Computed values

Crystal	Space group	Case	Theory	Remark	Overall energy of reaction per atom etched [eV]
bulk GaF3	R-3c	etch reaction GaF3(s) + Hhfac(g) → GaF2(hfac)(g) + HF(g)	r²SCAN+rVV10	-	2.07
MgF2(110)	-	reaction Mg* + 2 F* + 2 HCOOH(g) → Mg vacancy + Mg(HCOO)2(g) + 2 HF(g) at a top Mg atom (originally bonded to 5 F), 1.58 nm² cell	ωB97M-V//r²SCAN+rVV10	r2SCAN+rVV10 missed its lab check on which materials etch	5.11
solid NiCl2	R-3m	etch reaction NiCl2(s) + C2H6(g) → NiCl(C2H5)(g) + HCl(g)	HSE06-D3(BJ)//r²SCAN+rVV10	only r2SCAN+rVV10 has a lab check's verdict; another spin state is close in energy	4.46
F-terminated α-Al2O3(0001) (10.2 F/nm²)	-	reaction Al* + 3 F* + 2 Si(CH3)3(OCH3)(g) → Al vacancy + AlF(OCH3)2(g) + 2 SiF(CH3)3(g) at a top Al atom (originally bonded to 3 F and 3 O), in a rebuilt form of the surface, 1.37 nm² cell	HSE06-D3(BJ)//r²SCAN+rVV10	r2SCAN+rVV10 missed its lab check on which materials etch; the starting site has a lower form; the surface has many rebuilt forms, and lower ones may exist	4.47